Q: What does PBE0 give for monoclinic Ba₂Ga₄SeS₃Te₄ (Pm) (remark: doubtful: it includes the strain energy of another functional's geometry)?
A: The excess enthalpy over a mechanical mixture of Cccm BaGa₂Se₂Te₂ and Cccm BaGa₂S₂Te₂ is -0.009 meV/atom.

Q: What does HSE06 hybrid DFT give for orthorhombic BaGa₂SeSTe₂ (Ama2) (remark: doubtful: it includes the strain energy of another functional's geometry)?
A: The excess enthalpy over a mechanical mixture of Cccm BaGa₂Se₂Te₂ and Cccm BaGa₂S₂Te₂ is 0.974 meV/atom.